DFT results

Task: estimate the r2SCAN+rVV10 result for the reaction OH* + H2S → SH* + H2O (surface group's replacement) on hydroxylated rutile SnO2(110), with 4.7 terminal OH and 4.7 bridging OH per nm² (1.29 nm² cell) (remark: sensitive to the slab's thickness).
Answer: length of the new Sn-S bond in the product 2.47 Å